First-principles data

According to PBEsol+D3(BJ), a two-dimensional structure of Bi2TeSSe (remark: doubtful) has a conduction band minimum below the vacuum level of 4.79 eV.
According to r2SCAN+D3(BJ), the (0001) surface of hexagonal diamond Sn in P63/mmc (7.7 Å film, hydrogen-capped) has a conduction band minimum below the vacuum level of 4.51 eV.
According to PBE, a (111)-oriented surface of cubic BaF2 (10.8 Å film) has a conduction band minimum below the vacuum level of 1.17 eV.
Experiment gives Ta2O5 (phase not stated) an electron affinity of 3.3 eV. At the PBEsol level, a (010)-oriented surface of Ta2O5 in Cmmm (13.0 Å film) shows a conduction band minimum below the vacuum level of 4.72 eV.
At the PBEsol level, a two-dimensional structure of Sc2SeTeS (remark: doubtful) shows a conduction band minimum below the vacuum level of 5.05 eV.
According to PBEsol, a (100)-oriented surface of güggenite (MgCu2O3) (4.0 Å film) has a conduction band minimum below the vacuum level of 5.07 eV.
Experimentally, AgBr (Fm-3m) has an electron affinity of 3.5 eV. According to PBE, a (11-20)-oriented surface of wurtzite AgBr (17.4 Å film) has a conduction band minimum below the vacuum level of 4.64 eV.
At the revPBE level, a film with its surfaces parallel to the (001) planes of AlN (about 8 Å thick, with Sc for the outermost Al) shows a conduction band minimum below the vacuum level of 1.85 eV.
According to LDA, a (11-20)-oriented surface of Si2CGe in P3m1 (6.8 Å film) has a conduction band minimum below the vacuum level of 4.67 eV.
In experiments on SiO2 (phase not stated), the electron affinity is 0.9 eV. According to rSCAN, a (0001)-oriented surface of α-quartz SiO2 in P3221 (9.1 Å film) has a conduction band minimum below the vacuum level of 4.49 eV.
At the PBE+D3(BJ) level, a (11-20)-oriented surface of In2GaAl2As5 in R3m (4.1 Å film) shows a conduction band minimum below the vacuum level of 3.50 eV.
According to PW91, a (110)-oriented surface of InAl2N3 in Cmc21 (9.8 Å film) has a conduction band minimum below the vacuum level of 3.59 eV.
At the SCAN level, a sheet of Ga6Te3Se2S (remark: doubtful) shows a conduction band minimum below the vacuum level of 3.62 eV.
At the HSE06 level, a (11-20)-oriented surface of AgBiS2 in R-3m (4.1 Å film) shows a conduction band minimum below the vacuum level of 2.82 eV.
According to PBEsol+D3(BJ), a (100)-oriented surface of argutite (GeO2) (11.1 Å film) has a conduction band minimum below the vacuum level of 6.18 eV.
According to HSE06@PBE, a (001)-oriented surface of LiAlO2 in P41212 (7.9 Å film) has a conduction band minimum below the vacuum level of 2.23 eV.